First-principles data

We ran r²SCAN+rVV10 on a gain peak (mostly the Si-H stretch of SiH bonded to three Si) in the infrared difference spectrum (after less before, reacting groups only, field normal to the surface, 20 cm-1 line width) of the step O-H* + O-HfCl3* → (O)2HfCl2* + HCl (earlier: HfCl4 binds at O-H and loses Cl as HCl) on Si(100)-(2×1) with 0.5 ML OH and 0.5 ML H (one of each on every dimer, OH all on one side of the row) (in-plane cell area of 1.2 nm²) (remark: the product may have lower forms) and found that its band position (harmonic approximation) is 2154 cm-1.